Simulation summary

* diamond cubic Si, N_{Si}-Au_{Si}, charge -1, spin 1/2, about Cs symmetry, nucleus: Si with 4 Si at 2.31 to 2.36 Å, 3.83 Å from the atom with the most spin, mean of 2 alike: PBEsol on HSE06 geometries site spin magnetisation (Voronoi-cell integration) 0.019 electrons